Calculated properties

We ran DFT (r2SCAN) on monoclinic Pt5Si (C2/m) and found that its density of states at the Fermi level with spin-orbit coupling is 0.68 per eV per atom and its E_coh with spin-orbit coupling is 5.32 eV atom⁻¹.
When hexagonal La3RuAl3Sn2 (P-62m) is calculated with DFT (r2SCAN), the density of states at the Fermi level with spin-orbit coupling is 0.43 per eV per atom.